Calculated properties

With PET-MAD-S 1.6 (machine-learned potential), we obtain for tetragonal ZrTi2N3 (I4/mmm, #139) (biaxially strained by +1% in the (001) plane) (remark: without LO-TO splitting) an ω_max(Γ) of 573 cm⁻¹.
Calculations on B2 PdAl (Pm-3m, #221) with rSCAN (remark: without LO-TO splitting) yield an ω_max(Γ) of 229 cm⁻¹.
With PBE, we obtain for tetragonal RuAl2 (I4/mmm, #139) (biaxially strained by -1% in the (001) plane) (remark: without LO-TO splitting) an ω_max(Γ) of 441 cm⁻¹.
Calculations on hexagonal tungsten mononitride (WN) (P6_3mc, #186) with PBE (remark: without LO-TO splitting) yield an ω_max(Γ) of 712 cm⁻¹.